formula & case & functional & remark & result \\
\hline
a free-standing (011) film of 8 cation layers cut from polar orthorhombic (Pca21) Hf0.5Zr0.5O2 & polar axis c, Hf and Zr in alternate planes, with 1 × (F⁻ added on the positive face and O replaced by F on the negative face) per 37 Å² cell & HSE06 on r²SCAN+rVV10 geometries & this method missed its lab check; the k-mesh can miss a band edge & bulk-based ionization potential (IP) of the positive polar face 9.46 eV; ionization energy from the bulk VBM at the negative polar surface 7.26 eV \\
M-phase (P21/c) HfO2 (011) film with 8 layers of metal ions and vacuum on both sides & with 2 H2O taken up on each face per 37 Å² cell & r²SCAN+rVV10 & not checked against measurements; sensitive to the arrangement of H; the k-mesh can miss a band edge & energy from the valence band maximum to the vacuum level (average of both surfaces) 6.80 eV; average electron affinity (EA) of the top and bottom surfaces 2.10 eV; calculated energy gap (counting any surface states) 4.69 eV \\
a free-standing (101) film of 8 cation layers cut from polar orthorhombic (Pca21) ZrO2 & polar axis c, at +3% biaxial strain, bare & HSE06 on r²SCAN+rVV10 geometries & this method missed its lab check; it may have no barrier to the lower form; only metastable; the k-mesh can miss a band edge & bulk-based ionization potential (IP) of the positive polar face 6.49 eV; ionization energy from the bulk VBM at the negative polar surface 7.46 eV \\